DFT results

crystal; case; method; remark; stable charge state for E_F from E_V to E_C in In₀.₅Ga₀.₅As [e]
O vacancy near the Al₂O₃/As-terminated In₀.₅Ga₀.₅As(001) interface; 3.0 Å into the amorphous Al2O3 from interface 2, the lower As-terminated (001) face of In0.5Ga0.5As against Al2O3, at a site bonded to 3 Al; HSE06; "one site in one model; shallow levels aren't counted; includes a wider rearrangement of the stack"; 0.00